Compound & Symmetry & System & Method & Remark & Result \\
\hline
cadmium silicon arsenide (CdSiAs$_{2}$) & Cm & - & MS-B86bl & doubtful: it includes the strain energy of another functional's geometry & total energy with respect to the I$\bar{4}$2d-ordered phase 184.1 meV atom⁻¹ \\
Gd$_{2}$CN$_{2}$O$_{2}$ & P$\bar{3}$m1 & -0.75% isotropic strain within the (0001) plane & DD-RSH-CAM & - & calculated band-gap energy 5.87 eV \\
NdSBr & P4/nmm & - & PBEsol & - & bulk elastic modulus 63 GPa \\
Sc2W2BC2 & P1 & - & HSE06 & - & D(E) averaged from about 0.4 eV below to about 0.4 eV above E$_{F}$ 0.320 states/eV per atom \\
BeAg₂GeO₄ & I4̄, No. 82 & - & r²SCAN0 & - & calculated band-gap energy 3.26 eV \\
CoAu$_{5}$ & Cmmm & - & N12 & not the ground state & D(E) averaged from about 0.2 eV below to about 0.2 eV above E$_{F}$ 0.651 states/eV per atom; spin polarization near E$_{F}$ -55.42 %; largest atomic spin magnetic moment 1.608 μB; E$_{MAE}$ (easy axis > 0) -0.011 meV atom⁻¹; K$_{MCA}$ (> 0 for an easy axis) -0.104 MJ/m³; orbital magnetic moment of the most magnetic element 0.086 μB \\
VCr$_{7}$ & I4/mmm & - & HSE06 & - & V/N 11.3 Å3/atom \\
BaSrHf2O6 & R3m & - & HSE06 & - & calculated direct gap E$_{g}$,dir 5.232 eV \\
PbSn$_{5}$Se$_{6}$ & C2/m & - & r²SCAN+rVV10 & - & calculated band-gap energy 0.00 eV \\
PdAu & R$\bar{3}$m & - & r²SCAN+rVV10 & - & calculated band-gap energy 0.00 eV \\
Al$_{3}$B$_{2}$Sb$_{5}$ & I$\bar{4}$m2 & - & B1WC & - & calculated direct gap E$_{g}$,dir 0.930 eV \\
Pt4NiAl2Co3 & Amm2 & - & PBEsol & - & V/N 12.9 Å3/atom \\
La8Hg2Ag & C2/m & - & r²SCAN & - & V/N 32.7 Å3/atom \\
Ni$_{3}$Au$_{2}$Ga$_{2}$ & R$\bar{3}$m & - & r²SCAN & - & formation enthalpy -0.19 eV/atom \\
Li$_{9}$NTe$_{3}$ & Pm$\bar{3}$m & - & r²SCAN & - & strong-absorption onset (α = 10 μm⁻¹) 4.037 eV; R at 589 nm 17.91 %; n at 589 nm 2.467; imaginary refractive index (589 nm) 0.000; n at 193 nm 2.015; imaginary refractive index (193 nm) 2.301 \\
Nb$_{6}$FeRu & Pm$\bar{3}$ & - & r²SCAN & - & V/N 16.6 Å3/atom \\